DFT results

## Sn₃As₂P (I4/mmm, tetragonal)
r2SCAN results
Fermi-level density of states: 0.31 per eV per atom

## ordered BaMg₀.₅Zn₀.₅Bi₂ (I4̄m2, tetragonal)
r²SCAN+rVV10 results
Fermi-level density of states: 0.13 per eV per atom